First-principles data

## Al(CH₃)₂ClI* → Al(CH₃)ClI* + CH₃* on the Al/Cu-terminated η2-CuAl(001) surface, indexed with b < c < a
rev-vdW-DF2 results
transition-state Al–C bond length for the bond being broken: 2.47 angstrom
magnitude of the imaginary vibrational wavenumber at the saddle point, slab kept rigid: 117 cm-1
net charge on the adsorbate at the saddle point (Bader partitioning): -0.93 e
change in forward activation energy on including zero-point energy: -0.01 eV

## reaction Al(C2H5)2(hfac)* → Al(C2H5)(hfac)* + C2H5* on Al/Cu-terminated θ-CuAl2(101), hfac: hexafluoroacetylacetonate
rev-vdW-DF2 results
remark: an earlier saddle may be higher; further bonds break past the saddle
transition-state Al–C bond length for the bond being broken: 2.73 angstrom
magnitude of the imaginary vibrational wavenumber at the saddle point, slab kept rigid: 39 cm-1
net charge on the adsorbate at the saddle point (Bader partitioning): -1.44 e
change in forward activation energy on including zero-point energy: -0.02 eV

## the reaction Al(CH3)2Cl* → Al(CH3)Cl* + CH3* on Al-terminated RuAl(100) precovered with 22.3 Ru per nm², 1.07 nm² cell
rev-vdW-DF2 results
remark: the layer has a lower arrangement that the search missed; the surface itself rearranges; the layer rearranges into a lower form than its reference; the layer is metastable; the saddle is mainly another motion than the bond's breaking; further bonds break past the saddle
transition-state Al–C bond length for the bond being broken: 2.37 angstrom
magnitude of the imaginary vibrational wavenumber at the saddle point, slab kept rigid: 100 cm-1
net charge on the adsorbate at the saddle point (Bader partitioning): 0.30 e
change in forward activation energy on including zero-point energy: -0.02 eV

## adsorbed Al(CH₃)₃ splitting into adsorbed Al(CH₃)₂ and adsorbed CH₃ on the Al-terminated (110) facet of Al₃Ta, precovered with 8.6 CH₃O nm⁻², in-plane cell area 1.4 nm²
rev-vdW-DF2 results
remark: the layer has a lower arrangement that the search missed; the saddle has no imaginary mode on a rigid slab; the surface itself rearranges; the layer rearranges into a higher form than its reference, and a lower one may exist; getting through the layer probably has a higher barrier
transition-state Al–C bond length for the bond being broken: 2.75 angstrom
net charge on the adsorbate at the saddle point (Bader partitioning): -0.63 e
change in forward activation energy on including zero-point energy: 0.12 eV

## Al(C₂H₅)₃* → Al(C₂H₅)₂* + C₂H₅* step on a mixed Al/Rh-terminated RhAl(110) slab carrying 9.9 co-adsorbed F per nm², in-plane cell area 1.01 nm²
rev-vdW-DF2 results
remark: the layer has a lower arrangement that the search missed; the surface itself rearranges; counts from the reactant's rearranged layer; the top may be too high, as its layer is in a higher form than the reactant's; the search may have missed a lower arrangement of the layer; may include a further rebuilding of the surface
transition-state Al–C bond length for the bond being broken: 3.14 angstrom
magnitude of the imaginary vibrational wavenumber at the saddle point, slab kept rigid: 48 cm-1
net charge on the adsorbate at the saddle point (Bader partitioning): 0.89 e
change in forward activation energy on including zero-point energy: 0.01 eV

## reaction Al(CH3CH(CH2)CH3)3* → Al(CH3CH(CH2)CH3)2* + CH3CH(CH2)CH3* on Al/Ni-terminated NiAl(110) precovered with 1.8 acac per nm², 1.64 nm² cell, acac: acetylacetonate
rev-vdW-DF2 results
transition-state Al–C bond length for the bond being broken: 3.79 angstrom
magnitude of the imaginary vibrational wavenumber at the saddle point, slab kept rigid: 71 cm-1
net charge on the adsorbate at the saddle point (Bader partitioning): -0.22 e
change in forward activation energy on including zero-point energy: -0.03 eV

## reaction Al(MeCp)Cl* → AlCl* + (MeCp)* on Al-terminated D023-ZrAl3(110)
rev-vdW-DF2 results
transition-state Al–C bond length for the bond being broken: 2.51 angstrom
magnitude of the imaginary vibrational wavenumber at the saddle point, slab kept rigid: 46 cm-1
net charge on the adsorbate at the saddle point (Bader partitioning): -0.85 e
change in forward activation energy on including zero-point energy: -0.03 eV

## elementary step Al(CH₃)F* + * → AlF* + CH₃* on Pt(111)
rev-vdW-DF2 results
transition-state Al–C bond length for the bond being broken: 2.84 angstrom
magnitude of the imaginary vibrational wavenumber at the saddle point, slab kept rigid: 44 cm-1
net charge on the adsorbate at the saddle point (Bader partitioning): 1.31 e
change in forward activation energy on including zero-point energy: -0.01 eV